Calculated properties

- ScMnCoB2 in I-4m2: r²SCAN largest magnetic moment from the spin density integrated over an atomic sphere 2.40 μB
- Ag2 Br2 Cl2 Pd1 in Cmce, #64: r²SCAN+rVV10 cell volume per atom 24.5 A^3/atom
- Ni1 S4 Zr2 in Cm, #8: HSE06 calculated min. direct gap 0.75 eV, calculated energy gap including spin-orbit interaction 0.75 eV, calculated min. direct gap (incl. SOC) 0.75 eV
- Cr3 Ir1 Rh4 in I4/mmm, #139, Ir-193 Mossbauer data: r²SCAN isomer shift at Ir nuclei with respect to a metallic Ir absorber 1.07 mm/s
- Ca1 In2 Ni1 in Cmcm, #63: r²SCAN resistivity–mean free path product along the worst axis 21.2 ×10⁻¹⁶ Ω m²
- ScCu5Al2 in P4/mmm: r²SCAN interband contribution to ε2 at 3 eV 14, interband contribution to ε2 at 5 eV 6.4
- Ag3 Ca2 Zn2 in C2/m, #12: r²SCAN E_form -0.25 eV/atom
- Cr3Sn2Se8 in C2/m: r²SCAN elastic constant C11 103 GPa, elastic constant C12 22.9 GPa, elastic constant C13 25.9 GPa, elastic constant C22 97.3 GPa, elastic constant C23 18.0 GPa, elastic constant C33 60.8 GPa
- Cl7 Nb3 Po1 in P6_3mc, #186: r²SCAN+rVV10 mean atoms-in-molecules (AIM) charge on Nb 1.52 e, mean atoms-in-molecules (AIM) charge on Po -0.21 e, mean atoms-in-molecules (AIM) charge on Cl -0.62 e
- B1 F1 Se1 in P3m1, #156: r²SCAN+rVV10 Pugh ratio (K/G) 1.32, longitudinal elastic wave velocity (vl) 4.40 km s⁻¹, vt 2.70 km s⁻¹, average acoustic velocity 2.98 km s⁻¹, T_Debye 354 K, amorphous limit of the lattice thermal conductivity 0.87 W/(m·K)
- Au12 Ca2 Zn5 in R-3m, #166: r²SCAN cell volume per atom 18.4 A^3/atom
- CdSeO3·H2O in Pnma: r²SCAN+rVV10 calculated volume deformation potential of the minimum direct band gap -0.87 eV, inverse volume compressibility 26.3 GPa